K2Sc3Te6 in C2/m; r2SCAN+rVV10; magnetic moment 0.00 μB/atom
TiV3Zn2C2 in P3m1; r2SCAN meta-GGA; magnetic moment 0.00 μB/atom
Mg4CuIn3 in P4/mmm; r2SCAN meta-GGA; magnetic moment 0.00 μB/atom
Mg30FeVO32 in P4/mmm; r2SCAN+U (remark: the magnetic order is undecided); magnetic moment 0.11 μB/atom